First-principles data

Formula & System & Functional & Remark & Result \\
\hline
a Si dangling bond (backed by three O) with added S near the interface of SiO2 on the polar faces of 4H-SiC & 4.6 Å into the amorphous SiO2 from interface 1, the Si face, (0001), of 4H-SiC against SiO2 & HSE06 hybrid DFT & one site in one model; this method missed its lab check & isotropic 33S hyperfine splitting constant of the atom bearing the most spin density, in the 0 charge state 17.4 MHz \\
an O vacancy with added S near the interface of amorphous HfO2 on amorphous Al2O3 & 0.1 Å into the amorphous Al2O3 from interface 1 & HSE06 hybrid DFT & one site in one model; its depth differs with its charge; this method missed its lab check & isotropic 33S hyperfine splitting constant of the atom bearing the most spin density, in the +3 charge state 19.2 MHz \\